At the r²SCAN+D4 level, ThNI in P4/nmm shows a ρ_calc of 7.80 g cm⁻³ and a signed distance to the hull of all other phases (positive above) of -369 meV/atom.